Simulation summary

Al5N2As3 in R3m; PET-OMat-S (machine-learned potential) (remark: without LO-TO splitting); top optical phonon 681 cm-1
Na5LiSbAs in R3m; PET-OMat-S (machine-learned potential) (remark: without LO-TO splitting); top optical phonon 490 cm-1
SrPdCl6 in R-3; DFT-LDA (remark: without LO-TO splitting); top optical phonon 351 cm-1
orthorhombic Mn2Ba3O5 in Immm, no. 71; CHGNet 0.3.0 (machine-learned potential) (remark: doubtful: it relaxed to a cell whose proportions differ from the given one's by over 8%; without LO-TO splitting); top optical phonon 437 cm-1
orthorhombic MgNa2I4 in Cmmm, no. 65; GGA-PBEsol (remark: without LO-TO splitting); top optical phonon 232 cm-1
monoclinic CdLi2GeSe3Te in Cm, no. 8; MACE-MPA-0 (machine-learned potential) (remark: without LO-TO splitting); top optical phonon 334 cm-1
orthorhombic aluminum niobate in P2_12_12, no. 18, (100) biaxial strain, ε = -0.5%; GGA-PBEsol (remark: without LO-TO splitting); top optical phonon 826 cm-1
orthorhombic PtHfO4 in Cmmm, no. 65, initial space group Cmmm; rev-vdW-DF2 (remark: without LO-TO splitting); top optical phonon 780 cm-1
triclinic C14H12N2O4 in P-1, no. 2; r²SCAN+D3(BJ) (remark: without LO-TO splitting); top optical phonon 3231 cm-1
CsIO3 in R3m, -2.4% biaxial strain in the (0001) plane; PBEsol+D3(BJ) (remark: without LO-TO splitting); top optical phonon 707 cm-1
PtAuPb2 in Pmma; PET-OMAD-S (machine-learned potential) (remark: without LO-TO splitting); top optical phonon 159 cm-1
Mg2HgZn2Se5 in I-4m2; PET-OMat-S+D3(BJ) (machine-learned potential) (remark: without LO-TO splitting); top optical phonon 334 cm-1
monoclinic HgZn3SSe3 in Pm, no. 6; GGA-PBEsol (remark: without LO-TO splitting); top optical phonon 279 cm-1
Au2Ga2Se3S in Fmm2; PET-MAD-S 1.6 (machine-learned potential) (remark: without LO-TO splitting); top optical phonon 395 cm-1
rhombohedral PbHgSeTe in R3m, no. 160; PET-OMat-S (machine-learned potential) (remark: without LO-TO splitting); top optical phonon 132 cm-1
tetragonal Cu2NiSc2 in I4/mmm, no. 139; GGA-PBEsol (remark: without LO-TO splitting); top optical phonon 274 cm-1
tetragonal Ga5CoFe4 in P4/mmm, no. 123; SevenNet-l3i5 (machine-learned potential) (remark: without LO-TO splitting); top optical phonon 235 cm-1
tetragonal BaLi2GeO4 in I-42m, no. 121; rigid-ion Morse (force field) (remark: without LO-TO splitting); top optical phonon 817 cm-1
tetragonal PbNi2Co in P4/mmm, no. 123; SevenNet-l3i5 (machine-learned potential) (remark: without LO-TO splitting); top optical phonon 216 cm-1
monoclinic Co3Fe5Mn2 in P2/m, no. 10; MEAM (force field) (remark: without LO-TO splitting); top optical phonon 374 cm-1
triclinic C34H42N6NiS4 in P-1, no. 2, at p = 1.5 GPa; r²SCAN+D3(BJ) (remark: without LO-TO splitting); top optical phonon 3240 cm-1
tetragonal MgNa2GeS4 in I-42m, no. 121; GGA-PBEsol (remark: without LO-TO splitting); top optical phonon 400 cm-1
monoclinic Ca2CPNIBr in Pm, no. 6; MACE-MPA-0 (machine-learned potential) (remark: without LO-TO splitting); top optical phonon 1946 cm-1
orthorhombic Pt2Mg4YSr in Amm2, no. 38; HSE (remark: without LO-TO splitting); top optical phonon 262 cm-1